Simulation summary

Q: What does harmonic transition-state theory on rev-vdW-DF2 give for SiICH₂CHCH₂* dissociation into CH₂CHCH₂* and SiI* on the Co/Si-terminated CoSi₂(110) surface (remark: this method missed its lab check on barriers)?
A: The log10(k_rev/s⁻¹) at 300 °C, per site at unit coverages is 4.2.

Q: What does harmonic transition-state theory on RPBE//rev-vdW-DF2 give for the elementary step CH₃CH₂OH* → CH₂CH₂OH* + H* on Cl-covered Mo(110) with 8.9 preadsorbed Cl atoms per nm² (1.12 nm² cell) (remark: the layer rearranges into a higher form than its reference, and a lower one may exist)?
A: The log10(k_rev/s⁻¹) at 300 °C, per site at unit coverages is 11.4 and the log10 of the reactive uptake coefficient at 300 °C, excluding site blocking by the layer is -28.3.

Task: estimate the harmonic transition-state theory on RPBE//rev-vdW-DF2 result for the reaction MoF5* + SiI3* → MoF4* + SiFI3* on Si-terminated Mo5Si3(110) (remark: a lower minimum than the products' lies just after the saddle).
Answer: log10(k_rev/s⁻¹) at 300 °C, per site at unit coverages 9.0

Task: estimate the harmonic transition-state theory on optB88-vdW//rev-vdW-DF2 result for H loss from Ta(NH₂)I₃* to give Ta(NH)I₃* and H* on the N-terminated (101̄1) facet of epsilon-TaN (remark: the same calculation in rev-vdW-DF2 missed its lab check on barriers; a pose with a barely broken bond is lower; the barrier may be far too high, as the path may not begin at the reactant's lowest pose; no saddle was found on the path; further bonds break past the saddle).
Answer: log10(k_rev/s⁻¹) at 300 °C, per site at unit coverages 5.1

Q: What does harmonic transition-state theory on rev-vdW-DF2 give for the reaction Ir(cod)(Cp)* → Ir(Cp)* + cod* on Ir(211) (cod: 1,5-cyclooctadiene) (remark: this method missed its lab check on barriers; the barrier may be far too high, as the path may not begin at the reactant's lowest pose; only an estimate, as no saddle converged)?
A: The log10(k_rev/s⁻¹) at 300 °C, per site at unit coverages is -40.9 and the log10 of the reactive sticking coefficient at 300 °C is -9.5.

Q: What does harmonic transition-state theory on r2SCAN+rVV10//rev-vdW-DF2 give for the elementary step HCOOH* → COOH* + H* on Cl-covered Rh(211) with 5.6 preadsorbed Cl atoms per nm² (1.07 nm² cell) (remark: the same calculation in rev-vdW-DF2 missed its lab check on clean surfaces' barriers; the layer rearranges into a higher form than its reference, and a lower one may exist; the barrier may be too high, as the path starts above the reactants' lowest state; the slab's lower magnetic state isn't used)?
A: The log10(k_rev/s⁻¹) at 300 °C, per site at unit coverages is 5.4.

Q: What does harmonic transition-state theory on rev-vdW-DF2 give for the reaction Si3H8* → SiH3SiHSiH3* + H* on Co/Si-terminated CoSi(100) precovered with 1.9 (EtCp) per nm² (1.56 nm² cell) (remark: this method missed its lab check on clean surfaces' barriers; the barrier may be too high, as the path starts above the reactants' lowest state)?
A: The log10(k_rev/s⁻¹) at 300 °C, per site at unit coverages is 4.4 and the log10 of the reactive uptake coefficient at 300 °C, excluding site blocking by the layer is 0.0.

Q: What does harmonic transition-state theory on rev-vdW-DF2 give for the SiHCl₃* → SiHCl₂* + Cl* reaction on Ni-precovered (22.9 Ni/nm²), Ni-terminated δ-Ni₂Si(100) with axes b < a < c (1.05 nm² cell) (remark: this method missed its lab check on clean surfaces' barriers; the saddle is mainly another motion than the bond's breaking)?
A: The log10(k_rev/s⁻¹) at 300 °C, per site at unit coverages is -9.3 and the log10 of the reactive sticking coefficient at 300 °C is 0.0.

Q: What does harmonic transition-state theory on rev-vdW-DF2 give for the reaction Ni(tmeda)(CH3)Cl* → Ni(tmeda)Cl* + CH3* on Al-terminated NiAl(100) (tmeda: tetramethylethylenediamine) (remark: this method missed its lab check on barriers; the saddle has no imaginary mode on a rigid slab)?
A: The log10(k_rev/s⁻¹) at 300 °C, per site at unit coverages is -0.9.

Task: estimate the harmonic transition-state theory on rev-vdW-DF2 result for the splitting of adsorbed SiH₂Cl₂ into adsorbed SiHCl₂ and one hydrogen adatom on Si-terminated NbSi₂(101̄2) with silicon predeposited at an areal density of 13.7 atoms/nm² (1.53 nm² cell) (remark: this method missed its lab check on clean surfaces' barriers; the surface itself rearranges; the layer has a lower arrangement that the search missed).
Answer: log10(k_rev/s⁻¹) at 300 °C, per site at unit coverages 0.2

Task: estimate the harmonic transition-state theory on r2SCAN+rVV10//rev-vdW-DF2 result for dissociation of adsorbed SiH₃Cl into SiH₂Cl* and H* on the Ru/Si-terminated (110) surface of CsCl-type RuSi at an extra Si precoverage of 14.4 nm⁻² (0.97 nm² cell) (remark: the same calculation in rev-vdW-DF2 missed its lab check on clean surfaces' barriers; the surface itself rearranges).
Answer: log10(k_rev/s⁻¹) at 300 °C, per site at unit coverages 3.5

Task: estimate the harmonic transition-state theory on rev-vdW-DF2 result for the reaction Al(C2H5)3F* + RuF4* → Al(C2H5)2F* + Ru(C2H5)F4* on Al/Ru-terminated RuAl(110) (remark: this method missed its lab check on barriers; the barrier may be far too high, as the path may not begin at the reactant's lowest pose; the path's real top is probably higher; only an estimate, as no saddle converged; further bonds break past the saddle).
Answer: log10(k_rev/s⁻¹) at 300 °C, per site at unit coverages -5.0